| compound | space group | functional | result |
|---|---|---|---|
| CsMo6Te7 | R-3 | r2SCAN+rVV10 | n(Te 5p) per atom summed over filled states 4.3; occupied Te 5p band center relative to the Fermi level -2.91 eV |
| Cr2ZnN | No. 160 | r2SCAN meta-GGA | ⟨V_Bader⟩(Cr) 10.7 Å³; ⟨V_Bader⟩(Zn) 15.4 Å³; ⟨V_Bader⟩(N) 9.3 Å³ |